Crystal	Symmetry	Case	Functional	Remark	Work function [eV]
Al₃Ru (100) surface	P4₂/mnm	9.7 Å film	HSE06	-	4.08
Co₃Fe (100) surface	I4/mmm	3.5 Å film	HSE06	doubtful	3.97
Hf₃Si₂	-	(101) film, about 8 Å thick, with Ti for the outermost Hf	r2SCAN	-	3.90
Sc5ZrIn4	P4/mmm	(110) surface, 7.0 Å film	r2SCAN	-	3.86